DFT results

interstitial H in amorphous Ga-Zn oxide (Ga:Zn = 1:5), 150-atom sample no. 6 | r2SCAN + transition-state theory (remark: a learned potential made the glass; the activation energy is too high, to judge by measurements) | activation energy of the defect's diffusivity at charge +1, 100 to 400 °C: 1.30 eV | Arrhenius pre-exponential of the diffusivity as log10(D0 in cm²/s), q = +1, T = 100–400 °C: -1.7
oxygen vacancy (V_O) in amorphous gallium zinc oxide with Ga:Zn = 1:1, 162-atom sample no. 3 | HSE06 (relaxed in HSE06) + transition-state theory with r2SCAN prefactors (remark: a learned potential made the glass; not checked against measurements) | activation energy of the defect's diffusivity at charge +2, 100 to 400 °C: 1.59 eV | Arrhenius pre-exponential of the diffusivity as log10(D0 in cm²/s), q = +2, T = 100–400 °C: 0.2